First-principles data

We ran r2SCAN+rVV10 on perovskite SrTiO3 with 4 Zr for Ti in 8 formula units (one quasi-random cell, stress-free, space group Cc) (remark: not checked against measurements) and found that its effective coordination number (ECoN) of Ti is 5.5, its maximum displacement of titanium atoms from their ideal sites is 0.14 angstrom, its average bond length at the Zr sites is 2.076 angstrom, its shortest Zr bond length is 2.039 angstrom, its effective coordination number (ECoN) of Zr is 6 and its maximum displacement of zirconium atoms from their ideal sites is 0.04 angstrom. When hexagonal HfBr₃ (space group #193) is calculated with r2SCAN+rVV10//rev-vdW-DF2 (remark: not checked against measurements; has imaginary modes; open d shells are described poorly without a U), the formation energy per atom (from solid Hf and Br₂ gas) is -1.72 eV per atom. We ran DFT-PBEsol on wurtzite AlN co-doped with Ca (8.33% of cation sites) and Zr (8.33% of cation sites) ((0001) film, biaxial strain ε = -2%, one quasi-random cation arrangement in an Al₄₀Ca₄Zr₄N₄₈ cell) (remark: the same calculation in r2SCAN+rVV10 missed its lab check) and found that its kt² is 5.4 %. We ran HSE06 (relaxed in HSE06) on an O vacancy in amorphous In-Zn oxide (In:Zn = 5:1) (mean over samples, Fermi level at the conduction band minimum, against ½O2) (remark: a learned potential made the glass; not checked against measurements) and found that its E_f + E_m (lowest formation energy, long-range migration barrier), q = +2 is 2.28 eV. When polar orthorhombic ZrO₂ (space group Pca2₁) ((001) film, biaxial in-plane strain of +3%) is calculated with r2SCAN+rVV10, the mean q_B(Zr) is 2.69 e and the mean q_B(O) is -1.35 e. We ran RPBE on the Σ9 (114)[1-10] symmetric tilt grain boundary in bcc Ta (remark: the same calculation in r2SCAN missed its lab check; may depend on the cell's size) and found that its excess energy of the grain boundary per unit area is 1.159 J/m². When a Zn atom (bonded to 4 O; 2.70 Å from the defect) at interstitial H (charge -1; as a hydroxyl; nearest metals Ga at 2.7 Å, Zn at 2.7 Å, In at 2.9 Å, In at 2.9 Å and In at 3.1 Å) in amorphous InGaZnO_x (In/Ga/Zn molar ratio 2/2/1) is calculated with LAK on r2SCAN geometries (remark: such values missed their lab check; a learned potential made the glass; metals trap two of the electrons, and in HSE06 such forms are almost never as stable as charge +1), the ⁶⁷Zn quadrupolar coupling constant C_Q is 16.2 MHz. When the reaction CNH2* → NH2* + C* on Ru(0001) is calculated with RPBE//rev-vdW-DF2 (remark: not checked against measurements), the reaction energy for separately adsorbed reactants and products is -0.03 eV. When the elementary step Ta(NH₃)Br₅* → Ta(HBr)(NH₂)Br₄* on the N termination of ε-TaN(10-11) is calculated with r2SCAN+rVV10//rev-vdW-DF2 (remark: the same calculation in rev-vdW-DF2 missed its lab check; the path may rise further; only an estimate, as no saddle converged; the top lies below the separated reactants or products), the E_a from the adsorbed reactant is 0.15 eV. We ran r2SCAN ΔSCF on HSE06 geometries on a C atom (bonded to 1 C at 1.67 Å and 3 Si at 1.93 to 1.94 Å; bonded to the added C; 5.9 Å into the 4H-SiC from the interface at the C face (000-1) of 4H-SiC) at C on Si's site (charge 0; 6.4 Å into the 4H-SiC from the interface at the C face (000-1) of 4H-SiC) in a stack of SiO₂/4H-SiC (polar faces) (remark: atoms' shifts narrowly missed their lab check; one small model of the interface) and found that its E_B(C 1s, with defect) − E_B(C 1s, same atom without defect) is 0.65 eV. We ran DFT-HSE06 on interstitial O paired with substitutional C on the Si site in beta-Si₃N₄ (space group #176) (charge -1, spin 1/2, about C1 symmetry, nucleus: N with 3 Si at 1.74 Å, 2.77 Å from the atom with the most spin) (remark: this charge is never the stable one) and found that its atomic p spin population ρ_p (PAW sphere) is 0.037 electrons. When a slab model of the monoclinic HfO₂ (100) surface (P21/c, free-standing, 6 cation layers) (1 O removed per 27 Å² of each surface, with 2 F added in place of each) is calculated with r2SCAN+rVV10 (remark: not checked against measurements), the layer-resolved ECoN averaged over both slab faces, cation layer 1 from the surface is 5.6, the layer-resolved ECoN averaged over both slab faces, cation layer 2 from the surface is 6.7 and the layer-resolved ECoN averaged over both slab faces, cation layer 3 from the surface is 6.8. When one H atom on free-standing monolayer h-BN with a divacancy (at the point of landing) is calculated with r2SCAN+rVV10, the guest–midplane distance is 0.13 angstrom, the Bader charge q on the H atom is 0.46 e, the magnetic moment in the PAW sphere of H is 0.00 μB, the nearest-neighbor distance from guest H to sheet N is 1.01 angstrom, the largest sheet-atom displacement is 0.66 angstrom and the net spin magnetic moment μ_s is 1 μB. We ran rev-vdW-DF2 on atomic P adsorbed on Si-terminated Mo3Si(110) and found that its minimum bond length from adsorbed-species phosphorus to surface silicon is 2.45 angstrom and its minimum bond length from adsorbed-species phosphorus to surface molybdenum is 2.49 angstrom. We ran a collision-limit estimate on ωB97M-V//PBE0-D3(BJ) on the gas-phase reaction Ti(OMe)3(SMe) → Ti(OMe)3 + SMe (remark: not checked against measurements) and found that its log10 of an upper bound on the high-pressure rate constant in s⁻¹ at 200 °C is -9.0, its log10 of an upper bound on the high-pressure rate constant in s⁻¹ at 300 °C is -3.9 and its log10 of an upper bound on the high-pressure rate constant in s⁻¹ at 400 °C is -0.3. We ran r2SCAN-D4/SMD//B3LYP-D4 with 12 explicit outer waters on the aqueous equilibrium [Ga(H2O)6]³⁺ + C2H6O7P2²⁻ ⇌ [Ga(C2H6O7P2)(H2O)4]⁺ + 2 H2O (ligand, in any protonation state: 1-hydroxyethane-1,1-diphosphonate) (remark: the same calculation in ωB97M-V/SMD missed its lab check; the method's mean absolute error on like measurements is 1.9 log units) and found that its log10 of the complex formation constant at 25 °C is 8.1. When homolytic cleavage of the Ga–O bond in gaseous GaO is calculated with CCSD(T)//ωB97X-D3(BJ) (remark: not checked against measurements), the energy required to break the bond at T = 0 K is 4.14 eV. We ran rev-vdW-DF2 on zinc atom replacing gallium in a free-standing GaTe monolayer (remark: not checked against measurements) and found that its formation energy when neutral (from hcp Zn and solid Ga) is 0.68 eV. When 1/2[1-10](111) slip in cubic GaP (space group #216) (shuffle-set slip, in-plane biaxial strain of +2% (positive = tensile)) is calculated with LDA on r2SCAN geometries (remark: not checked against measurements), the γ_usf, relaxed parallel as well as perpendicular to the slip plane is 1355 mJ/m². We ran optB88-vdW//r2SCAN+rVV10 on the reaction CH3SO3* → CH3* + SO2* + O* at a full inhibitor layer of methanesulfonic acid (bound by MeSO3H → CH3SO3* + ½ H2; 6.1 per nm²) on clean tungsten (110) surface (slab cell with a surface area of 1.48 nm²) (remark: r2SCAN+rVV10 missed its lab check on layers' densities and losses; other bonds change too) and found that its energy barrier is 1.35 eV and its highest energy barrier from a minimum lying on the path itself is 2.71 eV. When cubic LuRu (space group #221) (orientation-averaged, single crystal, diffuse surface scattering (p = 0)) is calculated with RPBE + a Boltzmann size-effect model (remark: not checked against measurements; its bulk resistivity comes from a calculation that missed its lab check), the resistivity of a 5 nm wide square wire at 295 K is 24.9 uOhm cm, the resistivity of a 10 nm wide square wire at 295 K is 17.1 uOhm cm, the resistivity of a 20 nm wide square wire at 295 K is 13.2 uOhm cm and the resistivity of a 50 nm wide square wire at 295 K is 11.0 uOhm cm. We ran transition-state theory on ωB97M-V//r2SCAN+rVV10 on H2O adsorbed on a full inhibitor layer of bis(dimethylamino)dimethylsilane (bound by SiMe2(NMe2)2 + H* → SiC4H12N* + C2H7N; 0.7 per nm²) on SiOCH, modeled as methylated amorphous SiO₂ with 2.8 Si-CH₃ and 1.4 OH per nm² (A = 1.45 nm², P = 10 Pa) (remark: r2SCAN+rVV10 missed its lab check on layers' densities and losses; one patch of a glass that a learned potential made; the slab may have a lower form) and found that its log10 of the fractional coverage of physisorbed or chemisorbed intact molecules in equilibrium with the gas at 250 °C, not counting reactions is -7.9. We ran PBEsol + transition-state theory with r2SCAN vibrations on the Mo adatom on Al/Mo-terminated A15 Mo3Al(100) (ideal cut, lowest-energy termination) (remark: the same calculation in r2SCAN missed its lab check on pure metals' adatoms; a lower path may exist; this ideal face wouldn't be stable in equilibrium) and found that its log10 of the defect diffusion coefficient in cm²/s at 300 °C along the faster of two orthogonal surface directions is -22.2, its base-10 logarithm of the surface mass diffusivity δD in cm³/s for the stoichiometric crystal at 100 °C, along the faster of two orthogonal in-plane directions is -50.0, its base-10 logarithm of the surface mass diffusivity δD in cm³/s for the stoichiometric crystal at 300 °C, along the faster of two orthogonal in-plane directions is -36.2 and its base-10 logarithm of the surface mass diffusivity δD in cm³/s for the stoichiometric crystal at 400 °C, along the faster of two orthogonal in-plane directions is -32.4. When an isolated pair of neutral Ne and Kr atoms (lowest electronic state found, positive if the Kr end is positive) is calculated with scalar-relativistic r2SCAN, the electric dipole moment at an internuclear distance of 1 Å is -0.39 D, the electric dipole moment at an internuclear distance of 1.1 Å is -0.94 D, the electric dipole moment at an internuclear distance of 1.2 Å is -1.63 D, the electric dipole moment at an internuclear distance of 1.3 Å is -2.36 D, the electric dipole moment at an internuclear distance of 1.4 Å is -2.75 D and the electric dipole moment at an internuclear distance of 1.5 Å is -2.59 D.